Computed values

r²SCAN run on Sc2Pd4ZnIn (R-3m), +1.5% biaxial strain in the (11-20) plane finished: density of states within about 0.2 eV of the Fermi level = 0.512 states/eV per atom, energy relative to the unstrained cell = 4.347 meV/atom, mean in-plane stress, positive in tension = 2.701 GPa